We ran rev-vdW-DF2 on Y3In2Al (P4/mmm) (remark: doubtful: it includes the strain energy of another functional's geometry) and found that its E_f is -0.51 eV per atom.
When B2CSe (I-42d) is calculated with RPA@r2SCAN, the E_f is -0.03 eV per atom.
When WAgPtNi (I-4m2) is calculated with HSE06 hybrid DFT, the E_f is 0.34 eV per atom.
We ran PET-OMat-S (machine-learned potential) on NiRh2Ga3 (P4/mmm) and found that its E_f is -0.54 eV per atom.
When Au5In (P-62m) is calculated with DFT (PBEsol), the E_f is -0.10 eV per atom.
When NiSe6I2 (P-1) is calculated with SCAN (remark: doubtful: it includes the strain energy of another functional's geometry), the E_f is -0.12 eV per atom.
When Zr4Ti3NbGe4 (I-42m) is calculated with r2SCAN+SOC, the E_f is -0.81 eV per atom.
We ran HSE06 hybrid DFT on ScAu2Ga4 (R-3m) and found that its E_f is -0.42 eV per atom.
When Mg4P6Sb12S (I-43m) is calculated with HSE06 hybrid DFT, the E_f is 0.15 eV per atom.
We ran r2SCAN meta-GGA on ordered YSb0.2As0.8 (Immm) and found that its E_f is -1.73 eV per atom.
We ran r2SCAN meta-GGA on Cs2KLa3Te6 (C2/m) and found that its E_f is -1.76 eV per atom.
We ran r2SCAN+rVV10 on Pb3Nb2O8 (R-3m) and found that its E_f is -2.13 eV per atom.
When MnPt8 (I4/mmm) is calculated with DFT (PBEsol), the E_f is -0.15 eV per atom.
When Y2ZrN3 (I4/mmm) is calculated with MACE-MPA-0 (machine-learned potential), the E_f is -1.74 eV per atom.
When HfZrNb2Ge2 (I4mm) is calculated with r2SCAN meta-GGA, the E_f is -0.74 eV per atom.
When CsAuMnTe2 (Cmme) is calculated with DFT (PBEsol) (remark: not the ground state), the E_f is -0.36 eV per atom.